formula	system	theory	remark	impurity segregation energy at its preferred segregation site, relative to its preferred site in bulk iridium (negative if bound) [eV]
Ti at the Σ5 (001) twist grain boundary in fcc Ir	1.35 solute atoms per nm²	DFT (PBEsol)	the same calculation in r2SCAN missed its lab check	-0.18